First-principles data

Within r2SCAN+rVV10, the lithium aluminum iodide LiAlI4 [I-4] is found to have a minimum Al–I interatomic distance of 2.55 angstrom and a minimum Li–I interatomic distance of 2.75 angstrom.
Within r²SCAN, the scandium chromium manganese carbide ScCrMnC2 [C2/m] is found to have a minimum Mn–C interatomic distance of 1.92 angstrom, a minimum Cr–C interatomic distance of 2.00 angstrom and a minimum Sc–C interatomic distance of 2.35 angstrom.
Within r²SCAN, Au4ZnAl2 intermetallic [Pbam] is found to have a minimum Au–Al interatomic distance of 2.52 angstrom and a minimum Au–Zn interatomic distance of 2.59 angstrom.
Within r²SCAN, the barium actinium palladium phosphide BaAcPd2P2 [P-3m1] is found to have a minimum Pd–P interatomic distance of 2.48 angstrom, a minimum Ac–P interatomic distance of 3.25 angstrom and a minimum Ba–Pd interatomic distance of 3.39 angstrom.
LuHBr [R-3m] was studied in r2SCAN+rVV10, where its minimum Lu–H interatomic distance equals 2.11 angstrom and its minimum Lu–Br interatomic distance equals 2.81 angstrom.
Within r2SCAN+rVV10, ordered GeI1.5Br0.5 [C2/m] is found to have a minimum Ge–Br interatomic distance of 2.78 angstrom and a minimum Ge–I interatomic distance of 2.93 angstrom.
ScFe6Si6 [P6/mmm] was studied in r²SCAN, where its closest Si–Si contact distance equals 2.38 angstrom, its minimum Fe–Si interatomic distance equals 2.41 angstrom and its minimum Sc–Si interatomic distance equals 2.72 angstrom.
Within r²SCAN, YbMn2 intermetallic [Ama2] is found to have a closest Mn–Mn contact distance of 2.68 angstrom and a minimum Yb–Mn interatomic distance of 3.14 angstrom.
MnNiPtIn intermetallic [F-43m] was studied in r²SCAN, where its minimum Mn–Ni interatomic distance equals 2.70 angstrom, its minimum Mn–Pt interatomic distance equals 2.70 angstrom and its minimum Ni–In interatomic distance equals 2.70 angstrom.
Within r²SCAN, Sc2Na2Sb2O [I4/mmm] is found to have a minimum Sc–O interatomic distance of 2.20 angstrom, a minimum Na–O interatomic distance of 2.89 angstrom and a minimum Sc–Sb interatomic distance of 3.00 angstrom.
Within r²SCAN, Ni5Mg2GeB2 [P4/mbm] is found to have a minimum Ni–B interatomic distance of 2.05 angstrom, a minimum Ni–Ge interatomic distance of 2.48 angstrom and a minimum Mg–B interatomic distance of 2.49 angstrom.
the sodium lithium protactinium oxide NaLi3Pa4O12 [Im-3] was studied in r²SCAN, where its minimum Li–O interatomic distance equals 2.13 angstrom, its minimum Pa–O interatomic distance equals 2.18 angstrom and its minimum Na–O interatomic distance equals 2.89 angstrom.
the sodium actinium gold phosphide NaAcAu2P2 [P-3m1] was studied in r²SCAN, where its minimum Au–P interatomic distance equals 2.51 angstrom, its minimum Na–Au interatomic distance equals 3.13 angstrom and its minimum Ac–P interatomic distance equals 3.20 angstrom.
Within r²SCAN, BaPtAl3 intermetallic [I4mm] is found to have a minimum Pt–Al interatomic distance of 2.57 angstrom and a minimum Ba–Al interatomic distance of 3.37 angstrom.
Within r2SCAN+rVV10, Lu2SnCl2 [P-3m1] is found to have a minimum Lu–Cl interatomic distance of 2.78 angstrom and a minimum Lu–Sn interatomic distance of 2.93 angstrom.
Within r²SCAN, Cu2GaSbS4 [Pmn21] is found to have a minimum Ga–S interatomic distance of 2.26 angstrom, a minimum Cu–S interatomic distance of 2.30 angstrom and a minimum Sb–S interatomic distance of 2.59 angstrom.